When the Sc_Al–Ti_Al pair in aluminum nitride (charge 0, spin 1/2, about Cs symmetry, nucleus: Sc with 4 N at 2.03 to 2.09 Å, part of the defect, 3.12 Å from the atom with the most spin) is calculated with hybrid DFT (HSE06) (remark: transition-metal guests' couplings missed their lab check), the A(⁴⁵Sc) principal value of smallest magnitude is -0.84 MHz, the principal ⁴⁵Sc hyperfine coupling constant (second largest in magnitude) is -6.99 MHz, the eigenvalue of the hyperfine matrix A(⁴⁵Sc) with the largest absolute value is -9.47 MHz and the core contribution to the ⁴⁵Sc Fermi contact term is -4.24 MHz.